We ran PBEsol on the Mo$_{\mathrm{Ti}}$ defect in Ba$_2$TiFeO$_6$ (#225) (1 in 4) and found that its energy of substitution is 2.18 eV.
We ran HSE06+D3(BJ) on the Ti$_{\mathrm{Te}}^{×}$ defect (site 6 of 7) in ordered Zr$_{0.75}$Ti$_{0.25}$Se$_{0.25}$Te$_{1.75}$ (#156) (36-atom cell, from the pure elements) (remark: doubtful: it includes the strain energy of another functional's geometry) and found that its E$_{form}$ is 4.65 eV.